Task: estimate the optB88-vdW//rev-vdW-DF2 result for HCOOH* → COOH* + H* on Mo(110) already carrying 8.9 × 10¹⁴ Cl adatoms/cm² (slab cell with a surface area of 1.12 nm²) (remark: the same calculation in rev-vdW-DF2 missed its lab check on clean surfaces' barriers; the layer rearranges into a higher form than its reference, and a lower one may exist).
Answer: intrinsic activation energy of the surface step, from the adsorbed reactant 1.36 eV, reverse barrier referenced to the products adsorbed separately 1.01 eV and E_TS relative to the gas-phase reactant 1.04 eV

Q: What does rev-vdW-DF2 give for the reaction Ru(C2H5)Cp(CO)* → Ru(C2H5)(Cp)* + CO* on Ru(10-15) (remark: this method missed its lab check; the barrier may be far too high, as the path may not begin at the reactant's lowest pose)?
A: The intrinsic activation energy of the surface step, from the adsorbed reactant is 0.54 eV.